Simulation summary

Calculations on LaTaN2S in P3m1 with r²SCAN+rVV10 yield a net magnetic moment of 0.0 μB per atom. Calculations on CeLuIr<sub>4</sub>Si<sub>4</sub> in P4/mmm, #123 with DFT (PBE) yield a net magnetic moment of 0.0 μB per atom.